DFT results

1. SrZrPd2Sb2 (space group P-3m1): r²SCAN calculated E_gap 0.00 eV
2. Ba₂UO₃N (space group No. 71): HSE06 calculated E_gap 3.18 eV
3. Ba₂P₂Se₆ (space group No. 148): HSE06 calculated E_gap 2.09 eV
4. Na₃Er₂BiTe₆ (space group No. 12): HSE06 (remark: 4f levels left out) calculated E_gap 2.57 eV
5. Mg2ZnWO6 (space group R3): HSE06 calculated E_gap 4.51 eV
6. NaPuSnCl6 (space group P-31c): r2SCAN+U calculated E_gap 1.96 eV
7. FeNi₂InN (space group No. 123): HSE06 calculated E_gap 0.00 eV
8. Ag₃ZnCr₈Se₁₆ (space group No. 160): HSE06 calculated E_gap 0.00 eV